{"compound": "LaMgPt2Ge2", "space_group": "P-3m1", "method": "r²SCAN", "Ge 4s orbital occupancy per atom": 1.5, "EF-referenced center of mass of the occupied Ge 4s partial DOS [eV]": -9.10, "Ge 4p orbital occupancy per atom": 3.1, "EF-referenced center of mass of the occupied Ge 4p partial DOS [eV]": -3.39}
{"compound": "Ba2GeO4 (barium orthogermanate)", "space_group": "P2_1/c", "method": "r²SCAN", "Ba 5p orbital occupancy per atom": 5.9, "centre of gravity of the occupied Ba 5p states with respect to the top of the valence band [eV]": -10.36, "Ge 4s orbital occupancy per atom": 0.5, "centre of gravity of the occupied Ge 4s states with respect to the top of the valence band [eV]": -5.71, "Ge 4p orbital occupancy per atom": 1.0, "centre of gravity of the occupied Ge 4p states with respect to the top of the valence band [eV]": -2.97}
{"compound": "La5Co2Al3", "space_group": "Cmcm", "method": "r²SCAN", "Al 3p orbital occupancy per atom": 2.1, "EF-referenced center of mass of the occupied Al 3p partial DOS [eV]": -1.69}
{"compound": "BaCo2Sn8", "space_group": "Cccm", "method": "r²SCAN", "Sn 5p orbital occupancy per atom": 2.6, "EF-referenced center of mass of the occupied Sn 5p partial DOS [eV]": -3.15}
{"compound": "PrCuAl", "space_group": "P-62m", "method": "r²SCAN", "Pr 5d orbital occupancy per atom": 2.4, "EF-referenced center of mass of the occupied Pr 5d partial DOS [eV]": -2.09, "Cu 3d orbital occupancy per atom": 9.7, "EF-referenced center of mass of the occupied Cu 3d partial DOS [eV]": -3.39, "Al 3p orbital occupancy per atom": 2.4, "EF-referenced center of mass of the occupied Al 3p partial DOS [eV]": -2.29}
{"compound": "SrTiTeO6", "space_group": "P-31c", "method": "r²SCAN", "O 2p orbital occupancy per atom": 5.0, "centre of gravity of the occupied O 2p states with respect to the top of the valence band [eV]": -1.81}
{"compound": "C6H4N2O4", "space_group": "P2_1/c", "method": "r²SCAN+rVV10", "C 2p orbital occupancy per atom": 2.8, "centre of gravity of the occupied C 2p states with respect to the top of the valence band [eV]": -3.98, "H 1s orbital occupancy per atom": 0.7, "centre of gravity of the occupied H 1s states with respect to the top of the valence band [eV]": -5.04, "O 2p orbital occupancy per atom": 4.4, "centre of gravity of the occupied O 2p states with respect to the top of the valence band [eV]": -2.65}
{"compound": "LaCuBr4", "space_group": "C2/c", "method": "r²SCAN+rVV10", "La 5d orbital occupancy per atom": 1.6, "La 4f orbital occupancy per atom": 0.2, "centre of gravity of the occupied La 4f states with respect to the top of the valence band [eV]": -2.27, "Cu 3d orbital occupancy per atom": 9.8, "centre of gravity of the occupied Cu 3d states with respect to the top of the valence band [eV]": -0.87, "Br 4p orbital occupancy per atom": 5.4}
{"compound": "La2Cu7In3", "space_group": "P2/m", "method": "r²SCAN", "La 5d orbital occupancy per atom": 2.4, "EF-referenced center of mass of the occupied La 5d partial DOS [eV]": -2.15, "La 4f orbital occupancy per atom": 0.2, "EF-referenced center of mass of the occupied La 4f partial DOS [eV]": -1.83, "Cu 3d orbital occupancy per atom": 9.7, "EF-referenced center of mass of the occupied Cu 3d partial DOS [eV]": -2.99}
{"compound": "Hg2ZrS2", "space_group": "P-3m1", "method": "r²SCAN+rVV10", "Hg 5d orbital occupancy per atom": 10, "centre of gravity of the occupied Hg 5d states with respect to the top of the valence band [eV]": -5.39, "Zr 4d orbital occupancy per atom": 2.7, "S 3p orbital occupancy per atom": 4.6, "centre of gravity of the occupied S 3p states with respect to the top of the valence band [eV]": -3.30}
{"compound": "SrPdGeSi2", "space_group": "I4mm", "method": "r²SCAN", "Si 3p orbital occupancy per atom": 2.8, "EF-referenced center of mass of the occupied Si 3p partial DOS [eV]": -3.61}
{"compound": "Cs9GaO4", "space_group": "I4/mcm", "method": "r²SCAN+rVV10", "O 2p orbital occupancy per atom": 5.3, "EF-referenced center of mass of the occupied O 2p partial DOS [eV]": -2.99}
{"compound": "Hf2TaCo2", "space_group": "Immm", "method": "r²SCAN", "Hf 5d orbital occupancy per atom": 3.0, "EF-referenced center of mass of the occupied Hf 5d partial DOS [eV]": -2.24, "Ta 5d orbital occupancy per atom": 4.2, "EF-referenced center of mass of the occupied Ta 5d partial DOS [eV]": -2.54, "Co 3d orbital occupancy per atom": 7.9, "EF-referenced center of mass of the occupied Co 3d partial DOS [eV]": -2.19}
{"compound": "VRh2", "space_group": "Pnma", "method": "r²SCAN", "V 3d orbital occupancy per atom": 3.7, "EF-referenced center of mass of the occupied V 3d partial DOS [eV]": -2.85, "Rh 4d orbital occupancy per atom": 8.2, "EF-referenced center of mass of the occupied Rh 4d partial DOS [eV]": -3.33}
{"compound": "ScTiCu4ZnAl", "space_group": "P4/mmm", "method": "r²SCAN", "Zn 3d orbital occupancy per atom": 10, "EF-referenced center of mass of the occupied Zn 3d partial DOS [eV]": -7.21, "Al 3p orbital occupancy per atom": 3.0, "EF-referenced center of mass of the occupied Al 3p partial DOS [eV]": -3.37}
{"compound": "Sc4Al3Ge", "space_group": "Pmm2", "method": "r²SCAN", "Ge 4p orbital occupancy per atom": 3.3, "EF-referenced center of mass of the occupied Ge 4p partial DOS [eV]": -2.76}
{"compound": "LaAg7Zn5", "space_group": "Imm2", "method": "r²SCAN", "Zn 3d orbital occupancy per atom": 10, "EF-referenced center of mass of the occupied Zn 3d partial DOS [eV]": -7.64}
{"compound": "Sc2CoAu", "space_group": "P4/mmm", "method": "r²SCAN", "Sc 3d orbital occupancy per atom": 1.9, "EF-referenced center of mass of the occupied Sc 3d partial DOS [eV]": -1.96, "Co 3d orbital occupancy per atom": 7.8, "EF-referenced center of mass of the occupied Co 3d partial DOS [eV]": -2.02, "Au 5d orbital occupancy per atom": 9.6, "EF-referenced center of mass of the occupied Au 5d partial DOS [eV]": -5.24}
{"compound": "Mg2AuGa8", "space_group": "P4/mmm", "method": "r²SCAN", "Au 5d orbital occupancy per atom": 9.5, "EF-referenced center of mass of the occupied Au 5d partial DOS [eV]": -5.85, "Ga 4s orbital occupancy per atom": 1.3, "EF-referenced center of mass of the occupied Ga 4s partial DOS [eV]": -5.93, "Ga 4p orbital occupancy per atom": 2.2, "EF-referenced center of mass of the occupied Ga 4p partial DOS [eV]": -4.01}
{"compound": "HfAg4Zn5", "space_group": "P4/mmm", "method": "r²SCAN", "Hf 5d orbital occupancy per atom": 3.6, "EF-referenced center of mass of the occupied Hf 5d partial DOS [eV]": -1.82, "Ag 4d orbital occupancy per atom": 9.9, "EF-referenced center of mass of the occupied Ag 4d partial DOS [eV]": -5.36, "Zn 3d orbital occupancy per atom": 10, "EF-referenced center of mass of the occupied Zn 3d partial DOS [eV]": -7.68}
{"compound": "LaNiSi", "space_group": "P63/mmc", "method": "r²SCAN", "La 5d orbital occupancy per atom": 2.2, "EF-referenced center of mass of the occupied La 5d partial DOS [eV]": -2.27, "La 4f orbital occupancy per atom": 0.2, "EF-referenced center of mass of the occupied La 4f partial DOS [eV]": -1.48, "Ni 3d orbital occupancy per atom": 8.9, "EF-referenced center of mass of the occupied Ni 3d partial DOS [eV]": -1.85}
{"compound": "Pu3HfO7", "space_group": "Cmcm", "method": "r²SCAN+U", "O 2p orbital occupancy per atom": 4.8, "centre of gravity of the occupied O 2p states with respect to the top of the valence band [eV]": -4.39}
{"compound": "Sc3Ag2Ga4", "space_group": "C2/m", "method": "r²SCAN", "Ga 4p orbital occupancy per atom": 2.6, "EF-referenced center of mass of the occupied Ga 4p partial DOS [eV]": -3.09}
{"compound": "C10H22Cl4Cu2N2", "space_group": "P2_1/c", "method": "r²SCAN+rVV10", "N 2p orbital occupancy per atom": 3.1, "centre of gravity of the occupied N 2p states with respect to the top of the valence band [eV]": -8.78, "H 1s orbital occupancy per atom": 0.6, "centre of gravity of the occupied H 1s states with respect to the top of the valence band [eV]": -6.54, "Cu 3d orbital occupancy per atom": 9.8, "centre of gravity of the occupied Cu 3d states with respect to the top of the valence band [eV]": -0.94}